| formula | space group | functional | DOS within ~0.4 eV of EF [states/eV per atom] |
|---|---|---|---|
| TaIr3Al2 | P4/mmm, tetragonal | r²SCAN-L | 0.302 |